{"compound": "bare Ru(0001) versus amorphous SiO2 with 4.1 OH per nm²", "system": "initial uptake of (2,4-dimethylpentadienyl)(ethylcyclopentadienyl)ruthenium after the inhibitor aniline (100 Pa; a layer with a one-molecule gap in each cell wherever it stays), precursor at 10 Pa", "method": "transition-state theory on rev-vdW-DF2//r²SCAN+rVV10 (no better than guessing on published processes)", "remark": "this method missed its lab check on sticking probabilities; first steps on ideal surfaces, not a film's selectivity; one patch of a glass that a learned potential made; the limits are for a further step that takes 1 s or no time; the slab has a lower form; this approach missed its lab check on selectivity; uptake on Ru(0001) may be too high; uptake on SiO2 is rough", "lower limit of log10 of the uptake rate on Ru(0001) over that on SiO2 (150 °C)": 0.1, "upper limit of log10 of the uptake rate on Ru(0001) over that on SiO2 (150 °C)": 9.6}